NaLiTaNbO6 (space group R3) by GGA-PBE => electron effective mass 1.41 m₀